DFT results

24R-SiC, aluminum-on-silicon substitution, Wyckoff position 3a (0, 0, 0.71); HSE (remark: further charges may be stable); trap level Et − Ev (1-/0) 0.35 eV; trap depth Ec − Et (1-/0) 2.26 eV; vs experiment: SiC (4H, P63mc): defect level above the valence band 190 meV (for Al, shallow acceptor); SiC (6H, P63mc): defect level above the valence band 280 meV (for Al, acceptor)
Na2KP3O9 (P-1, No. 2), nitrogen-on-oxygen substitution, 2i site at (0.15, 0.87, 0.35); HSE; trap level Et − Ev (1-/0) 2.44 eV; trap depth Ec − Et (1-/0) 4.72 eV
SnSr2S4 (Ama2, No. 40), manganese-on-tin substitution; r2SCAN+rVV10 with HSE06 band edges (remark: further charges may be stable); trap level Et − Ev (0/1+) 1.36 eV; trap depth Ec − Et (0/1+) 2.25 eV; trap level Et − Ev (1-/0) 1.75 eV; trap depth Ec − Et (1-/0) 1.86 eV; trap level Et − Ev (2-/1-) 2.10 eV; trap depth Ec − Et (2-/1-) 1.50 eV
α-Al2O3 (R-3c), C on O's site next to interstitial Cu; PBE0 (remark: the host may rearrange around C_O–Cu_i(-3); a level of C_O–Cu_i may be missing); trap level Et − Ev (3-/1-) 8.33 eV